Simulation summary

| Compound | Space group | Functional | Remark | Energy of mixing ΔE<sub>mix</sub> (reference states: Ba<sub>3</sub>CaMg<sub>2</sub> and Eu<sub>3</sub>CaMg<sub>2</sub>, both in space group P4/mmm) [meV atom⁻¹] | VRH Poisson's ratio | Longitudinal sound speed in the polycrystalline material [km s⁻¹] | Transverse acoustic velocity v<sub>T</sub> in polycrystalline form [km s⁻¹] | Debye temperature derived from elastic moduli [K] |
|---|---|---|---|---|---|---|---|---|
| Ba<sub>3</sub>Eu<sub>3</sub>Ca<sub>2</sub>Mg<sub>4</sub> | I4/mmm | DFT (PBEsol) | not the ground state | 25.14 | 0.253 | 2.819 | 1.621 | 158.9 |